LaPt3Sb [I4mm]; mBEEF; density of states within about 0.2 eV of the Fermi energy 0.486 states/eV per atom
LaY5Bi6 [C2/m], (010) surface, 13.4 Å film; optB88-vdW; density of states within about 0.2 eV of the Fermi energy 0.299 states/eV per atom
Sn2AsTe [R3m], (11-20) surface plane, film thickness 6.1 Å; HSE06 hybrid DFT; density of states within about 0.2 eV of the Fermi energy 0.295 states/eV per atom
Zr2Ti3Ge4 [P21/c], (100) surface plane, film thickness 13.0 Å; r2SCAN+SOC; density of states within about 0.2 eV of the Fermi energy 0.709 states/eV per atom
Hf2InC [R3m]; r2SCAN meta-GGA; density of states within about 0.2 eV of the Fermi energy 0.228 states/eV per atom; avg. Fermi velocity v_F 6.624 10⁵ m/s
Pd4AgSn, (100) film, about 8 Å thick (on the ordered crystal's own axes); r2SCAN meta-GGA; density of states within about 0.2 eV of the Fermi energy 0.432 states/eV per atom
Y2RhSn [P21/m], (010) surface plane, film thickness 7.7 Å; optB88-vdW; density of states within about 0.2 eV of the Fermi energy 0.733 states/eV per atom
Pd2Au2Al [I4/mmm], (001) surface plane, film thickness 9.0 Å; mBEEF; density of states within about 0.2 eV of the Fermi energy 0.285 states/eV per atom
Ag3CuIn3 [P63/mmc], (0001) surface plane, film thickness 11.2 Å; r2SCAN meta-GGA; density of states within about 0.2 eV of the Fermi energy 0.384 states/eV per atom
Au2Cu3Al2 [C2/m], (001) surface plane, film thickness 6.3 Å; HSE06 hybrid DFT; density of states within about 0.2 eV of the Fermi energy 0.360 states/eV per atom
ZrTe3 [P21/m], two-dimensional structure, number of layers: 1; DFT-LDA; density of states within about 0.2 eV of the Fermi energy 0.312 states/eV per atom
Ni3Ge2 [R-3m], (0001) surface plane, film thickness 6.1 Å; HSE06 hybrid DFT; density of states within about 0.2 eV of the Fermi energy 0.513 states/eV per atom